Calculated properties

We ran PET-OMat-S+D3(BJ) (machine-learned potential) on AlIn3PSb3 (space group R3m) (on the lattice of AlIn3AsSb3) and found that its C44 is 19.09 GPa, its Hill-averaged Poisson ratio is 0.273, its speed of sound (longitudinal, polycrystalline) is 3.825 km/s, its S-wave velocity of the polycrystalline material is 2.136 km/s and its Debye temperature from elastic wave velocities is 223.6 K.
We ran PBE on AuCuO2 (space group R-3m) (on the lattice of CuInO2) and found that its average distance from each atom to its closest neighbor is 1.934 Å and its average distance from the Au site to its 6 nearest neighbors is 2.221 Å.
When Ge2HfZr (space group P4/mmm) is calculated with PBE, the formation energy from the elements is -0.67 eV atom⁻¹.
When Hf2HgN2 (space group P4mm) is calculated with PET-OMAD-S (machine-learned potential) (remark: without LO-TO splitting), the highest optical phonon frequency at Γ is 611 1/cm.
When TiHfSi (space group P63/mmc) (+1.2% biaxial strain in the (0001) plane) is calculated with PBEsol (remark: doubtful), the density of states within about 0.2 eV of the Fermi energy is 0.369 states/eV per atom.
We ran PBE on trigermanium tetranitride (Ge3N4) (space group Fd-3m) (on the lattice of Si3N4) and found that its average distance from each atom to its closest neighbor is 1.812 Å and its mean first-shell distance at the Ge site is 1.866 Å.
We ran MACE-MPA-0 (machine-learned potential) on C4NbTi3 (space group R-3m) (+2% biaxial strain in the (0001) plane) and found that its volume per atom is 10.8 A^3/atom.
When ScInN2 (space group P2/m) is calculated with PET-MAD-S 1.6 (machine-learned potential), the Hill-averaged shear modulus GH is 117.2 GPa and the aggregate Young's modulus Y (VRH) is 292.4 GPa.